Computed values

Formula; Space group; System; Theory; Remark; Result
theta-alumina; -; pair made of Mg replacing Al and Mg replacing Al (Mg_{Al}–Mg_{Al}), in its lowest form at each charge; HSE06; "the pair may not be bound; the supercell may bias an open shell's anisotropy; not checked against measurements"; "transition level above the valence band top at a hydrostatic volume change of -1.5% (0/-1) 0.698 eV; transition level above the valence band top at a hydrostatic volume change of +1.5% (0/-1) 0.716 eV; transition level above the valence band top at -2% biaxial strain in the (001) plane (0/-1) 0.704 eV; transition level above the valence band top at -1% strain under uniaxial stress along [100] (0/-1) 0.704 eV; transition level above the valence band top at +1% strain under uniaxial stress along [100] (0/-1) 0.709 eV"
ZrB2; P6/mmm; dissolved Ag, rich limits set by the pure elements or spontaneous vacancies, ignoring other compounds; r2SCAN; "this method missed its lab check; may not be converged with the cell's size; this route is in doubt"; "equilibrium activation energy of diffusion by Zr vacancies, from its most stable site (Zr-rich) 11.85 eV; equilibrium activation energy of diffusion by Zr vacancies, from its most stable site (B-rich) 6.65 eV"
bare, unpassivated (001) surface of the monoclinic polymorph of HfO2; -; "surface O atom (bonded to 2 Hf, and to C of the adsorbate; 0.1 Å above the adsorbate-free surface's top heavy atom; O-Hf 2.41 to 2.43 Å, O-adsorbate C 1.24 Å) beside reacted hexafluorobutadiene (split into C4F4 (on Hf and O) and 2 × F (on Hf)), coverage 0.95 per nm²"; r2SCAN on r2SCAN+rVV10 geometries; "the surface is metastable, as it has a lower form; other products may be lower; less sure, as electrons probably drifted into a level that the hole pulls down"; Bader charge of O (with the core hole, counting its charge) -0.75 e
atomic H adsorbed on Mo(321) precovered with 1.2 PhEt per nm²; -; 1.67 nm² cell, PhEt: ethylbenzene; RPBE//rev-vdW-DF2; the same calculation in rev-vdW-DF2 missed its lab check on clean surfaces; formation energy (against H2(g)) -0.62 eV
TiAlN2; No. 141; Cl interstitial (Cl_{i}), another low site, Cl takes a site of N and pushes that atom out, Cl next to 3 Al and 3 Ti and 5 N, host N displaced off the lattice sites, 0.10 Å from the nearest ideal N site; r2SCAN; -; "vibrational energy ħω of Cl in the fixed host (lowest of three modes) 35 meV; vibrational energy ħω of Cl in the fixed host (middle of three modes) 43 meV; vibrational energy ħω of Cl in the fixed host (highest of three modes) 53 meV"
reaction Hf(NH2)CpCl* → HfCp(NH)Cl* + H* on Hf/N-terminated HfN(100); -; -; r2SCAN+rVV10//rev-vdW-DF2; this method puts whole depositions too far uphill; reaction energy (each species adsorbed separately) -0.56 eV
dissociation of adsorbed Co(CH3N(CH2)CH2CH2N(CH3)CH3) into adsorbed Co and adsorbed CH3N(CH2)CH2CH2N(CH3)CH3 on Co/Si-terminated CoSi2(110); -; -; r2SCAN+rVV10//rev-vdW-DF2; "the same calculation in rev-vdW-DF2 missed its lab check; an earlier saddle may be higher"; activation barrier from the adsorbed reactant 0.65 eV
single Zn adatom on β-Si3N4(10-10) with 4.5 NH2 and 4.5 NH per nm²; -; unreacted with the surface; HSE06+D3(BJ)//r2SCAN+rVV10; the same calculation in r2SCAN+rVV10 missed its lab check; binding energy against the free atom (positive if bound) 0.40 eV
Re(0001) with a terrace F density of 3.8 per nm²; -; etch step *ReF4 + *F → ReF5(g) (the Re is an adatom, and takes F from the terrace), 1.05 nm² cell; rev-vdW-DF2//r2SCAN+rVV10; "not checked against measurements; the open-shell product is less sure"; "reaction energy (to the separated products) 3.62 eV; desorption energy of the gaseous product 2.77 eV; desorption energy of the gaseous product (from its lowest adsorbed form found) 3.31 eV"
non-crystalline In–Ga–Zn oxide with [In]:[Ga]:[Zn] = 2:3:1; -; "O atom (bonded to 2 In and 1 Ga; 2.53 Å from the defect) at interstitial H (charge +1; as a hydroxyl; nearest metals Ga at 2.4 Å, Ga at 2.5 Å, In at 2.7 Å, Ga at 2.9 Å and Ga at 3.0 Å)"; HSE06 on r2SCAN geometries; "such values missed their lab check; a learned potential made the glass"; quadrupole coupling C_Q of ¹⁷O 4.58 MHz
a-Al2O3 on monolayer WSe2; -; "O atom (bonded to 2 Al at 1.68 to 1.72 Å with an angle of 116°; 0.0 Å from the defect's centre; 1.5 Å into the amorphous Al2O3 from the interface) at an O dangling bond (backed by two Al) (charge -1; 1.5 Å into the amorphous Al2O3 from the interface) in a stack"; HSE06 ΔSCF on HSE06+D3(BJ) geometries; "atoms' shifts narrowly missed their lab check; one small model of the interface"; core-level O 1s binding-energy shift (relative to the same atom without the defect) -4.01 eV
reaction TiCpCl3* → TiCpCl2* + Cl* on Si/Ti-terminated Ti5Si3(0001); -; -; rev-vdW-DF2; "this method missed its lab check; the program warned about an electronic state; the path may rise further; it probably has a faster way to split; only an estimate, as no saddle converged"; "activation barrier from the adsorbed reactant 0.01 eV; energy of the transition state relative to the gas-phase reactant -2.56 eV"